First-principles data

At the r²SCAN level, BaNi2P2 (I4/mmm) shows a density of 5.73 g/cm³, an energy above competing phases of -5 meV/atom, a cohesive energy of 4.51 eV/atom and a states at Fermi level of 0.66 per eV per atom.
According to r²SCAN, ordered TiGe₁.₅Si₀.₅ (C222₁, #20) has a density of 6.16 g/cm³, an energy above competing phases of 77 meV/atom, a cohesive energy of 4.69 eV/atom and a states at Fermi level of 0.35 per eV per atom.